Calculations on aqueous Sc-N scission with HF as the etching species (ScCl$_{2}$(H$_{2}$O)-NHSc(OH)$_{2}$(H$_{2}$O) cluster for ScN) (3 further explicit waters, etchant at 1 mol/L, a path on which the metal first binds the new group) with r2SCAN-D4/SMD//B3LYP-D4 (remark: this method missed its lab check; includes the metal's uptake of water; the metal may hold too few waters; forms with a further bridge, which can be much lower, were left out) yield a reactant-complex free energy at 25 °C, referenced to the free reactants of -97.5 kJ mol⁻¹, a free energy of the Sc–F bond-forming transition state TS1 relative to the isolated reactants at 25 °C of -72.0 kJ mol⁻¹, an intermediate free energy referenced to the free reactants (bond not yet broken, entering group other than water bonded to the metal, 25 °C) of -135.8 kJ mol⁻¹, a ΔG‡ of TS2 (Sc–N scission with 2 H transfers, 25 °C) measured from the separated reactants of -81.0 kJ mol⁻¹ and a Gibbs free energy of the product complex relative to the separated reactants at 25 °C of -190.9 kJ mol⁻¹. Calculations on the aqueous cleavage of the Si-O bond of Si-OH at a bridgehead of the cage Si(OSiH2O)3SiH (a cluster model of SiO2) by acid hydrolysis with H3O⁺ (3 further explicit waters, etchant at 1 mol/L, associative path) with r2SCAN-D4/SMD//B3LYP-D4 (remark: this method missed its lab check; probably too high, as the hydronium must stay beside the bond) yield a reactant-complex free energy at 25 °C, referenced to the free reactants of 31.7 kJ mol⁻¹, a Gibbs free energy of the intermediate (adduct) relative to the separated reactants at 25 °C of 80.0 kJ mol⁻¹ and a Gibbs free energy of the product complex relative to the separated reactants at 25 °C of 37.3 kJ mol⁻¹. Calculations on the cleavage by aqueous HF of the Mo–N bond in a MoO$_{2}$(OH)-NHMoO$_{2}$OH cluster modeling the oxidized surface of molybdenum nitride (3 further explicit waters, etchant at 1 mol/L, a path on which the metal first binds the new group) with r2SCAN-D4/SMD//B3LYP-D4 (remark: this method missed its lab check; includes the metal's uptake of water; the metal may hold too few waters; forms with a further bridge, which can be much lower, were left out) yield a reactant-complex free energy at 25 °C, referenced to the free reactants of -9.8 kJ mol⁻¹, a ΔG$_{TS1}$ referenced to the separate reactants (Mo–F bond making and H transfer, T = 25 °C) of 1.0 kJ mol⁻¹, an intermediate free energy referenced to the free reactants (bond not yet broken, entering group other than water bonded to the metal, 25 °C) of -37.2 kJ mol⁻¹, a Gibbs free energy of TS2 (Mo–N bond cleavage) relative to the separated reactants at 25 °C of -26.5 kJ mol⁻¹ and a Gibbs free energy of the product complex relative to the separated reactants at 25 °C of -99.6 kJ mol⁻¹. Calculations on the oxidation of the Si-Si bond in the silicon cluster model SiH(SiH$_{3}$)$_{2}$-SiH$_{3}$ by H$_{2}$O$_{2}$ in aqueous solution (1 further explicit water, etchant at 1 mol/L, multistep oxidation) with DLPNO-CCSD(T)/CBS//B3LYP-D4 plus ωB97M-V/SMD solvation (remark: this method missed its lab check) yield a reactant-complex free energy at 25 °C, referenced to the free reactants of 30.6 kJ mol⁻¹, a free energy of the Si–O bond-forming transition state TS1 relative to the isolated reactants at 25 °C of 152.4 kJ mol⁻¹, a Gibbs free energy of the intermediate (bond intact) relative to the separated reactants at 25 °C of 146.6 kJ mol⁻¹, a ΔG‡ of TS2 measured from the separated reactants at 25 °C (Si–O formation with Si–Si and O–O scission) of 144.7 kJ mol⁻¹ and a Gibbs free energy of the product complex relative to the separated reactants at 25 °C of -462.7 kJ mol⁻¹.